Calculations on a free-standing (001) film of 6 cation layers cut from polar orthorhombic (Pca21) HfO2 (polar axis c, 1×2 cell, with 2 × (OH⁻ added on the positive face and H⁺ added on the negative face), doped with 2 Sm for Hf and 1 O vacancy per 52 Å² cell, dopants in the outermost cation layer at the polarization's negative face) with r2SCAN on r2SCAN+rVV10 geometries (remark: not checked against measurements; sensitive to the arrangement of H) yield a Δ[E_vac(+P face) − E_vac(−P face)] on doping of 0.27 eV. Calculations on the reaction MoCl5 → MoCl4* + Cl* (dissociative adsorption) on bare Ru(0001) (1.01 nm² cell) with transition-state theory on RPBE//r2SCAN+rVV10 (remark: r2SCAN+rVV10 missed its lab check on barriers) yield a log10(k/s⁻¹) from the adsorbed state at 100 °C of 11.3, a log10(k/s⁻¹) from the adsorbed state at 200 °C of 11.7, a log10(k/s⁻¹) from the adsorbed state at 300 °C of 11.9 and a log10(k/s⁻¹) from the adsorbed state at 400 °C of 12.0. With HISS, we obtain for F-decorated O vacancy near the interface of amorphous HfO2 on amorphous InGa3Zn2O8 (5.8 Å into the amorphous HfO2 from interface 1) (remark: one site in one model; a lower structure may be missing; not checked against measurements) a passivation reaction energy referenced to F2 molecules, with the Fermi level at mid-gap of amorphous InGa3Zn2O8 (negative = exothermic) of -3.12 eV and a passivation reaction energy with HF as source and 1/2 H2 as by-product, EF at mid-gap of amorphous InGa3Zn2O8 (negative if exothermic) of -0.08 eV. With r2SCAN+rVV10, we obtain for TiO2 (structure type: anatase) ((001) film at -1% biaxial strain, space group I41/amd, the ideal anatase cell's axes a ≤ b) (remark: not checked against measurements) a lattice constant a of 3.737 Å, a length of lattice vector b of 3.737 Å, a lattice constant c of 9.675 Å and a V/Z of 33.78 Å³. With PBEsol + Boltzmann transport with a constant mean free path, we obtain for LuPtP (P-6m2) (r2SCAN structure) (remark: not checked against measurements; the lattice has imaginary phonons at 295 K in one or more functionals) a three-axis average of the transverse orbital MR at a field-mean free path product of 100 T nm of 0.24 %, a three-axis average of the transverse orbital MR at a field-mean free path product of 1000 T nm of 12 %, a relative resistivity change from orbital motion in a longitudinal magnetic field, averaged over three axes at Bℓ = 100 T nm of 0.034 % and a relative resistivity change from orbital motion in a longitudinal magnetic field, averaged over three axes at Bℓ = 1000 T nm of 2.0 %. With GGA-PBEsol, we obtain for Ti adatom on Ti(1 ML)/Ta(110), pseudomorphic (remark: functionals disagree on its spin; the added element's arrangement is assumed) a d_min(adatom–Ti) at the lowest-energy adsorption site of 2.12 Å, a perpendicular height over the clean surface's highest atom, in the most favorable site of 1.85 Å, a net atomic charge from Bader analysis at the most stable site of -0.12 e and an adatom local spin magnetic moment, magnitude, by Hirshfeld analysis at the energetically most favourable site of 0.42 Bohr magnetons. Calculations on the gas-phase dissociation Nb(NtBu)(OH)3 → Nb(NtBu)(OH)2 + OH with r2SCAN-D4//ωB97X-D3(BJ) (remark: not checked against measurements) yield a ΔE_diss(0 K) of 5.02 eV. Calculations on gaseous BMe2(SMe) (name: (methanethiolato)dimethylborane) with binary-encounter-Bethe (BEB) theory on Hartree-Fock orbitals with an ωB97M-V threshold (remark: not checked against measurements) yield a Maxwellian electron-impact ionization rate coefficient at Te = 2 eV of 3.5e-16 m³/s, a Maxwellian electron-impact ionization rate coefficient at Te = 3 eV of 2.8e-15 m³/s, a Maxwellian electron-impact ionization rate coefficient at Te = 5 eV of 1.9e-14 m³/s and a Maxwellian electron-impact ionization rate coefficient at Te = 10 eV of 9.9e-14 m³/s. Calculations on a zinc dopant on a titanium site in TiN (Fm-3m) with RPBE on r2SCAN geometries (remark: not checked against measurements) yield a Zn impurity formation energy, referenced to bulk Zn and bulk Ti of 3.89 eV. Calculations on gaseous RhH3⁺ (doublet, rearranged, cation of: rhodium trihydride) with ωB97X-D3(BJ) yield a harmonic vibrational wavenumber (mode 1 of 6, in increasing order) of 200 cm-1, a harmonic vibrational wavenumber (mode 2 of 6, in increasing order) of 788 cm-1, a harmonic vibrational wavenumber (mode 3 of 6, in increasing order) of 1087 cm-1, a harmonic vibrational wavenumber (mode 4 of 6, in increasing order) of 1756 cm-1, a harmonic vibrational wavenumber (mode 5 of 6, in increasing order) of 2323 cm-1 and a harmonic vibrational wavenumber (mode 6 of 6, in increasing order) of 3050 cm-1. With r²SCAN, we obtain for an In atom (neighbours O at 2.09, 2.09, 2.10 and 2.19 Å; nearest metal In at 2.98 Å; 2.17 Å from the defect) at an O vacancy (charge +1; the missing O was bonded to 3 In and 1 Ga; nearest metals In at 2.0 Å, In at 2.2 Å, In at 2.3 Å, Ga at 2.9 Å and Zn at 3.2 Å) in amorphous In-Ga-Zn oxide (In:Ga:Zn = 3:1:2) (remark: a learned potential made the glass; this form is never the stable one in HSE06) a spin-up minus spin-down s-electron count in the atomic PAW sphere of 0.032 electrons, a p contribution to the atom's net spin in its projector augmented-wave (PAW) sphere of 0.040 electrons and a local d spin magnetization in the PAW sphere of 0.015 electrons. Calculations on a Ga atom (bonded to 5 O; 3.80 Å from the defect) at an O vacancy holding one H (charge -1; as H on metal; the missing O was bonded to 1 In, 1 Ga and 1 Zn; nearest metals In at 1.9 Å, Ga at 2.1 Å, Zn at 2.1 Å, Ga at 2.8 Å and Ga at 3.2 Å) in a-InGaZnO4 with HSE06 on r2SCAN geometries (remark: such values missed their lab check; a learned potential made the glass; it may ionize in a larger cell; metals trap two of the electrons, and in HSE06 such forms are almost never as stable as charge +1) yield a NQCC C_Q for Ga-71 of -18.4 MHz. Calculations on the Σ3 (112)[1-10] symmetric tilt grain boundary in rock-salt ZrN with r²SCAN (remark: not checked against measurements) yield a grain boundary formation energy of 2.204 J/m² and an area-normalised excess volume of 0.45 Å. With r2SCAN+rVV10, we obtain for the reaction GeH3* + H* → GeH2* + H2(g) (elimination from an adsorbed fragment; the group's H leaves with the other site's H) at two bonded surface atoms (Si-GeH3 and Si-H) on otherwise H-passivated Si(110) surface (1.25 nm² cell) (remark: the path's product lies well above the lowest) a ZPE correction to the reaction energy, with separated products as the final state of -0.16 eV. Calculations on a freestanding (111)-oriented monoclinic HfO2 (P21/c) thin film with a thickness of 5 cation layers (with 1 HF taken up on each face per 49 Å² cell) with PBEsol on r2SCAN+rVV10 geometries (remark: not checked against measurements) yield a γ_surf (mean of both faces, relative to the crystal and free HF at 0 K) of 0.68 J/m², a relative energy ΔE taking the bulk m-phase (P21/c) and isolated HF at 0 K as zero of 207.4 meV per cation and an adsorption energy per HF relative to the bare film (negative if favorable) of -2.176 eV. Calculations on the gas-phase electron-impact dissociative ionization TeI4 + e⁻ → I⁺ + TeI3 + 2e⁻ with CCSD(T)//ωB97X-D3(BJ) (remark: not checked against measurements) yield a 0 K thermochemical limit for the reaction of 11.27 eV.